Calculated properties

When an ordered alloy with antimony at a site fraction x = 1/4 on the arsenic sublattice of GaAs (gallium(III) arsenide) (F-43m) (electrically neutral P-43m cell of Ga4As3Sb, tensile test along [111], fully relaxed apart from the imposed strain) is calculated with r²SCAN, the shortest Ga-As distance (among the unstrained crystal's neighbours, at the highest stress) is 2.49 Å, the longest Ga-As distance (among the unstrained crystal's neighbours, at the highest stress) is 2.88 Å, the shortest Ga-Sb distance (among the unstrained crystal's neighbours, at the highest stress) is 2.62 Å and the longest Ga-Sb distance (among the unstrained crystal's neighbours, at the highest stress) is 2.88 Å.
We ran r²SCAN+rVV10 on the reaction 1/2 S2(g) → S(surface) on S/NiAl(110) with 1.1 S atoms nm⁻² adsorbed on the originally clean surface (cell area 0.92 nm²) (remark: this method missed its lab check) and found that its mean reaction energy (from zero up to this coverage) is -2.67 eV.
When the reaction [C11H19O2]* + MoO2Cl2 → Cl* + [C11H19O2]MoO2Cl at a full inhibitor layer of 2,2,6,6-tetramethyl-3,5-heptanedione (enol) (bound by Hthd + NH2* → C11H19O2* + NH3; 1.7 per nm²), less one molecule per cell, on amorphous Si3N4 with 4.3 NH2 and 4.3 NH per nm² (1.16 nm² cell, gas at 10 Pa) is calculated with transition-state theory on optB88-vdW//r²SCAN+rVV10 (remark: not checked against measurements; its edge-sharing tetrahedra may be unusually reactive; one patch of a glass that a learned potential made; the reference layer relaxed to a lower form; the slab has a lower form; with estimated vibrations), the log10 of the rate constant of the reaction from the adsorbed state in s⁻¹ (400 °C) is -8.2.
We ran RPA+rSE@PBEsol//r²SCAN+rVV10 on TiCl4-adsorbed hydroxylated bixbyite In2O3 (111) surface, 3.4 bridging OH groups/nm² (molecular adsorbate, areal density 0.56 nm⁻²) (remark: not checked against measurements; a bond of the surface opens) and found that its adsorption energy (negative if bound) is -2.51 eV.